{"formula": "Cu2In2SeS3", "sg": "C2, no. 5", "case": "Gd atom occupying an In lattice site (Gd(In)), in the growth that favours it most", "xc": "r²SCAN with HSE06 band edges", "energy of formation for net charge 0 with the electron chemical potential at the VBM [eV]": 1.14}
{"formula": "t-zirconium oxide", "case": "Ti at an interstitial site (Ti(i)), in the growth that favours it most", "xc": "r²SCAN with HSE06 band edges", "remark": "further charges may be stable", "energy of formation for net charge +1 with the electron chemical potential at the VBM [eV]": -1.68, "energy of formation for net charge 0 with the electron chemical potential at the VBM [eV]": 2.56}
{"formula": "ordered Ba0.75Sr0.25O", "sg": "Cmmm, no. 65", "case": "F atom occupying an O lattice site (F(O)), site 4i at 0 0.26 0, in the growth that favours it most", "xc": "r²SCAN with HSE06 band edges", "remark": "further charges may be stable", "energy of formation for net charge 0 with the electron chemical potential at the VBM [eV]": 0.33}
{"formula": "ZnTiF6 (zinc fluorotitanate)", "sg": "R-3, no. 148", "case": "O atom occupying a F lattice site (O(F)), in the growth that favours it most", "xc": "r²SCAN with HSE06 band edges", "energy of formation for net charge +2 with the electron chemical potential at the VBM [eV]": -0.95}
{"formula": "MoO3 (molybdic oxide)", "sg": "P6_3/m, no. 176", "case": "Nb atom occupying a Mo lattice site (Nb(Mo)), in equilibrium with the phases into which the crystal would decompose", "xc": "r²SCAN with HSE06 band edges", "energy of formation for net charge +3 with the electron chemical potential at the VBM [eV]": -1.04, "energy of formation for net charge +2 with the electron chemical potential at the VBM [eV]": -1.22, "energy of formation for net charge 0 with the electron chemical potential at the VBM [eV]": 1.83, "energy of formation for net charge -1 with the electron chemical potential at the VBM [eV]": 3.49}
{"formula": "Dy2OS2", "sg": "P2_1/c, no. 14", "case": "N atom occupying a S lattice site (N(S)), site 4e at 0.42 0.22 0.47, in the growth that favours it most", "xc": "r²SCAN with HSE06 band edges", "energy of formation for net charge +2 with the electron chemical potential at the VBM [eV]": 0.59}
{"formula": "PrOBr (praseodymium oxide bromide)", "sg": "P4/nmm, no. 129", "case": "N atom occupying an O lattice site (N(O)), in the growth that favours it most", "xc": "r²SCAN+rVV10 with HSE06 band edges", "energy of formation for net charge 0 with the electron chemical potential at the VBM [eV]": 1.74}
{"formula": "YVO4 (yttrium vanadate)", "sg": "Cmcm, no. 63", "case": "Si atom occupying a vanadium lattice site (Si(V)), in the growth that favours it most", "xc": "r²SCAN with HSE06 band edges", "remark": "further charges may be stable", "energy of formation for net charge 0 with the electron chemical potential at the VBM [eV]": 2.44, "energy of formation for net charge -1 with the electron chemical potential at the VBM [eV]": 3.65}
{"formula": "BaGa2Si2O8", "sg": "C2/c", "case": "interstitial H, in the growth that favours it most", "xc": "r²SCAN with HSE06 band edges", "energy of formation for net charge 0 with the electron chemical potential at the VBM [eV]": 2.19}
{"formula": "Ta2O5 (tantalum(V) oxide)", "sg": "Cm, no. 8", "case": "Hf atom occupying a Ta lattice site (Hf(Ta)), site 2a at 0.48 0 0.45, in the growth that favours it most", "xc": "r²SCAN with HSE06 band edges", "energy of formation for net charge 0 with the electron chemical potential at the VBM [eV]": 1.87, "energy of formation for net charge -1 with the electron chemical potential at the VBM [eV]": 2.81}
{"formula": "Sr3GeO5", "sg": "P4/ncc, no. 130", "case": "Al atom occupying a Ge lattice site (Al(Ge)), in the growth that favours it most", "xc": "r²SCAN with HSE06 band edges", "remark": "further charges may be stable", "energy of formation for net charge 0 with the electron chemical potential at the VBM [eV]": 0.50, "energy of formation for net charge -1 with the electron chemical potential at the VBM [eV]": 1.55}
{"formula": "β-bismuth orthoniobate", "case": "antisite Nb on the Bi sublattice (Nb(Bi)), site 2i at 0.22 0.17 0.13, in the growth that favours it most", "xc": "r²SCAN with HSE06 band edges", "energy of formation for net charge +2 with the electron chemical potential at the VBM [eV]": -3.91, "energy of formation for net charge +1 with the electron chemical potential at the VBM [eV]": -0.66, "energy of formation for net charge 0 with the electron chemical potential at the VBM [eV]": 2.59, "energy of formation for net charge -1 with the electron chemical potential at the VBM [eV]": 6.28}